a-Ge–Si–Te–Se (46 at.% Ge, 15 at.% Si, 5 at.% Te and 34 at.% Se)
functional: r²SCAN+rVV10
remark: a learned potential made the glass
harmonic c$_V$ at 100 K: 0.219 J g⁻¹ K⁻¹
harmonic c$_V$ at 150 K: 0.270 J g⁻¹ K⁻¹
harmonic c$_V$ at 200 K: 0.299 J g⁻¹ K⁻¹
harmonic c$_V$ at 250 K: 0.315 J g⁻¹ K⁻¹
harmonic c$_V$ at 300 K: 0.325 J g⁻¹ K⁻¹
harmonic c$_V$ at 400 K: 0.336 J g⁻¹ K⁻¹

a-Ta$_{0.57}$La$_{0.43}$O$_x$
functional: r²SCAN+rVV10
remark: a learned potential made the glass
harmonic c$_V$ at 500 K: 0.351 J g⁻¹ K⁻¹
harmonic c$_V$ at 600 K: 0.362 J g⁻¹ K⁻¹

a-Ag–Te (14 at.% Ag and 86 at.% Te)
functional: r²SCAN+rVV10
remark: a learned potential made the glass
harmonic c$_V$ at 500 K: 0.199 J g⁻¹ K⁻¹
harmonic c$_V$ at 600 K: 0.199 J g⁻¹ K⁻¹

a-Nb$_{0.71}$Bi$_{0.29}$O$_x$
functional: r²SCAN+rVV10
remark: a learned potential made the glass
harmonic c$_V$ at 500 K: 0.441 J g⁻¹ K⁻¹
harmonic c$_V$ at 600 K: 0.455 J g⁻¹ K⁻¹

amorphous Si8Te52S40
functional: r²SCAN+rVV10
remark: a learned potential made the glass
harmonic c$_V$ at 500 K: 0.297 J g⁻¹ K⁻¹
harmonic c$_V$ at 600 K: 0.299 J g⁻¹ K⁻¹

a-Ge–Te–Se (35 at.% Ge, 29 at.% Te and 36 at.% Se)
functional: r²SCAN+rVV10
remark: a learned potential made the glass
harmonic c$_V$ at 500 K: 0.270 J g⁻¹ K⁻¹
harmonic c$_V$ at 600 K: 0.271 J g⁻¹ K⁻¹

a-In$_{0.62}$Zn$_{0.25}$Si$_{0.13}$O$_x$
functional: r²SCAN+rVV10
remark: a learned potential made the glass
harmonic c$_V$ at 100 K: 0.187 J g⁻¹ K⁻¹
harmonic c$_V$ at 150 K: 0.268 J g⁻¹ K⁻¹
harmonic c$_V$ at 200 K: 0.329 J g⁻¹ K⁻¹
harmonic c$_V$ at 250 K: 0.375 J g⁻¹ K⁻¹
harmonic c$_V$ at 300 K: 0.408 J g⁻¹ K⁻¹
harmonic c$_V$ at 400 K: 0.451 J g⁻¹ K⁻¹

a-Ta$_{0.75}$La$_{0.25}$O$_x$
functional: r²SCAN+rVV10
remark: a learned potential made the glass
harmonic c$_V$ at 500 K: 0.348 J g⁻¹ K⁻¹
harmonic c$_V$ at 600 K: 0.360 J g⁻¹ K⁻¹

a-Sn–Se (8 at.% Sn and 92 at.% Se)
functional: r²SCAN+rVV10
remark: a learned potential made the glass
harmonic c$_V$ at 500 K: 0.299 J g⁻¹ K⁻¹
harmonic c$_V$ at 600 K: 0.300 J g⁻¹ K⁻¹

Fe–Sc–B amorphous alloy (56 at.% Fe, 13 at.% Sc and 31 at.% B)
functional: r²SCAN
remark: a learned potential made the glass
harmonic c$_V$ at 100 K: 0.237 J g⁻¹ K⁻¹
harmonic c$_V$ at 150 K: 0.350 J g⁻¹ K⁻¹
harmonic c$_V$ at 200 K: 0.424 J g⁻¹ K⁻¹
harmonic c$_V$ at 250 K: 0.473 J g⁻¹ K⁻¹
harmonic c$_V$ at 300 K: 0.507 J g⁻¹ K⁻¹
harmonic c$_V$ at 400 K: 0.548 J g⁻¹ K⁻¹

Fe–Co–Y amorphous alloy (69 at.% Fe, 18 at.% Co and 13 at.% Y)
functional: r²SCAN
remark: a learned potential made the glass
harmonic c$_V$ at 100 K: 0.242 J g⁻¹ K⁻¹
harmonic c$_V$ at 150 K: 0.316 J g⁻¹ K⁻¹
harmonic c$_V$ at 200 K: 0.352 J g⁻¹ K⁻¹
harmonic c$_V$ at 250 K: 0.371 J g⁻¹ K⁻¹
harmonic c$_V$ at 300 K: 0.382 J g⁻¹ K⁻¹
harmonic c$_V$ at 400 K: 0.394 J g⁻¹ K⁻¹

a-InSiZnO$_x$ (In:Si:Zn = 88:6:6)
functional: r²SCAN+rVV10
remark: a learned potential made the glass
harmonic c$_V$ at 500 K: 0.432 J g⁻¹ K⁻¹
harmonic c$_V$ at 600 K: 0.445 J g⁻¹ K⁻¹

a-In–Ag–As–Se (14 at.% In, 9 at.% Ag, 5 at.% As and 72 at.% Se)
functional: r²SCAN+rVV10
remark: a learned potential made the glass
harmonic c$_V$ at 100 K: 0.217 J g⁻¹ K⁻¹
harmonic c$_V$ at 150 K: 0.250 J g⁻¹ K⁻¹
harmonic c$_V$ at 200 K: 0.265 J g⁻¹ K⁻¹
harmonic c$_V$ at 250 K: 0.273 J g⁻¹ K⁻¹
harmonic c$_V$ at 300 K: 0.278 J g⁻¹ K⁻¹
harmonic c$_V$ at 400 K: 0.282 J g⁻¹ K⁻¹

amorphous Ge14Te46Se40
functional: r²SCAN+rVV10
remark: a learned potential made the glass
harmonic c$_V$ at 500 K: 0.245 J g⁻¹ K⁻¹
harmonic c$_V$ at 600 K: 0.246 J g⁻¹ K⁻¹

Zr–Cu–Ta–P amorphous alloy (32 at.% Zr, 31 at.% Cu, 19 at.% Ta and 18 at.% P)
functional: r²SCAN
remark: a learned potential made the glass
harmonic c$_V$ at 500 K: 0.273 J g⁻¹ K⁻¹
harmonic c$_V$ at 600 K: 0.276 J g⁻¹ K⁻¹

a-Al$_{0.71}$Si$_{0.16}$Ba$_{0.08}$Sr$_{0.05}$O$_x$
functional: r²SCAN+rVV10
remark: a learned potential made the glass
harmonic c$_V$ at 500 K: 0.824 J g⁻¹ K⁻¹
harmonic c$_V$ at 600 K: 0.867 J g⁻¹ K⁻¹